Simulation summary

tetragonal CoCrS₂ [P4̄m2] / r²SCAN+rVV10 / unscreened plasma energy of free electrons 1.87 eV / least unscreened plasma energy over polarisations 0.04 eV / lowest plasmon 20.96 eV / sunlight absorbed by an opaque piece 65 % / daylight through a 10 nm film 42 % / width of hyperbolic range 0.02 eV
tetragonal YPtAu [I4mm] / DFT-r2SCAN / unscreened plasma energy of free electrons 4.19 eV / least unscreened plasma energy over polarisations 3.70 eV / lowest plasmon 11.41 eV / plasmonic quality −ε1/ε2 at 633 nm 0.17 / sunlight absorbed by an opaque piece 49 % / daylight through a 10 nm film 35 %
Chevrel-phase YbMo₆S₈ / DFT-r2SCAN / unscreened plasma energy of free electrons 1.44 eV / least unscreened plasma energy over polarisations 1.28 eV / lowest plasmon 22.04 eV / sunlight absorbed by an opaque piece 62 % / daylight through a 10 nm film 25 % / width of hyperbolic range 0.00 eV
monoclinic Sc₂Rh₂Zn [C2/c] / DFT-r2SCAN / unscreened plasma energy of free electrons 3.15 eV / least unscreened plasma energy over polarisations 2.62 eV / lowest plasmon 11.76 eV / sunlight absorbed by an opaque piece 45 % / daylight through a 10 nm film 23 % / width of hyperbolic range 0.00 eV
Ca2RhGa12 [P4/mmm] / DFT-r2SCAN / unscreened plasma energy of free electrons 5.01 eV / least unscreened plasma energy over polarisations 2.58 eV / lowest plasmon 13.94 eV / sunlight absorbed by an opaque piece 36 % / daylight through a 10 nm film 15 % / width of hyperbolic range 0.00 eV
orthorhombic MgIrPt₂ [Cmmm] / DFT-r2SCAN / unscreened plasma energy of free electrons 7.26 eV / least unscreened plasma energy over polarisations 6.40 eV / plasmonic quality −ε1/ε2 at 633 nm 0.57 / sunlight absorbed by an opaque piece 27 % / daylight through a 10 nm film 20 % / width of hyperbolic range 0.00 eV
tetragonal CaPt₂Zn₉ [I4₁/amd] / DFT-r2SCAN / unscreened plasma energy of free electrons 3.81 eV / least unscreened plasma energy over polarisations 3.72 eV / lowest plasmon 12.51 eV / plasmonic quality −ε1/ε2 at 633 nm 0.69 / sunlight absorbed by an opaque piece 30 % / daylight through a 10 nm film 26 %
hexagonal CaAuIn [P6̄2m] / DFT-r2SCAN / unscreened plasma energy of free electrons 4.50 eV / least unscreened plasma energy over polarisations 4.02 eV / lowest plasmon 10.83 eV / plasmonic quality −ε1/ε2 at 633 nm 0.58 / sunlight absorbed by an opaque piece 35 % / daylight through a 10 nm film 29 %
tetragonal HfTiMoAl [P4mm] / DFT-r2SCAN / unscreened plasma energy of free electrons 4.17 eV / least unscreened plasma energy over polarisations 3.44 eV / lowest plasmon 19.14 eV / sunlight absorbed by an opaque piece 45 % / daylight through a 10 nm film 16 % / width of hyperbolic range 0.00 eV
rhombohedral TiZn₃Ga₃ [R3̄m] / DFT-r2SCAN / unscreened plasma energy of free electrons 5.01 eV / least unscreened plasma energy over polarisations 4.55 eV / lowest plasmon 13.87 eV / sunlight absorbed by an opaque piece 41 % / daylight through a 10 nm film 16 % / width of hyperbolic range 0.00 eV
hexagonal YMgSi [P6̄2m] / DFT-r2SCAN / unscreened plasma energy of free electrons 1.95 eV / least unscreened plasma energy over polarisations 1.64 eV / lowest plasmon 14.18 eV / sunlight absorbed by an opaque piece 52 % / daylight through a 10 nm film 21 % / width of hyperbolic range 0.00 eV
monoclinic La₃Au₇Si₄ [C2/m] / DFT-r2SCAN / unscreened plasma energy of free electrons 3.04 eV / least unscreened plasma energy over polarisations 2.60 eV / lowest plasmon 13.09 eV / plasmonic quality −ε1/ε2 at 633 nm 0.02 / sunlight absorbed by an opaque piece 44 % / daylight through a 10 nm film 22 %
tetragonal Co₂NiInC [P4/mmm] / DFT-r2SCAN / unscreened plasma energy of free electrons 2.83 eV / least unscreened plasma energy over polarisations 2.38 eV / lowest plasmon 15.67 eV / sunlight absorbed by an opaque piece 52 % / daylight through a 10 nm film 33 % / width of hyperbolic range 0.00 eV
hexagonal Ta₃VB₈ [P6/mmm] / DFT-r2SCAN / unscreened plasma energy of free electrons 6.74 eV / least unscreened plasma energy over polarisations 6.30 eV / plasmonic quality −ε1/ε2 at 633 nm 0.90 / sunlight absorbed by an opaque piece 25 % / daylight through a 10 nm film 25 % / width of hyperbolic range 0.00 eV
tetragonal Sr₄Nb₃O₁₀ [I4/mmm] / DFT-r2SCAN / unscreened plasma energy of free electrons 3.62 eV / least unscreened plasma energy over polarisations 1.42 eV / lowest plasmon 2.06 eV / width of clear window above plasmon 2.73 eV / plasmonic quality −ε1/ε2 at 633 nm 2.1 / sunlight absorbed by an opaque piece 42 %
MgRuPtSn [Pmmm] / DFT-r2SCAN / unscreened plasma energy of free electrons 4.22 eV / least unscreened plasma energy over polarisations 3.81 eV / lowest plasmon 16.56 eV / sunlight absorbed by an opaque piece 47 % / daylight through a 10 nm film 23 % / width of hyperbolic range 0.00 eV